Simulation summary

DFT-r2SCAN run on Ba3Zn3Bi [P63/m] finished: ε′(633 nm) = 2.1, optical dielectric constant (imaginary part, 633 nm) = 13